First-principles data

crystal  symmetry  case  functional  average volume per atom [Å3/atom]
orthorhombic Hf<sub>2</sub>ZrAl  Pmm2  (010) plane strained biaxially by -1.6%  PET-MAD-S 1.6 (machine-learned potential)  20.5